Calculated properties

r2SCAN+rVV10 with HSE06 band edges gives the TiO2(112) (I4_1/amd)/SrWO4(001) heterojunction a valence band offset (film relative to the substrate) of 0.761 eV and a conduction band offset (film relative to the substrate) of -1.60 eV. DFT-r2SCAN gives the 4H-SiC/a-Al0.6Zr0.4O1.7 interface (remark: a learned potential made the glass) an insulator density of 4.01 g/cm^3 and an insulator's high-frequency relative permittivity ε∞ of 3.43.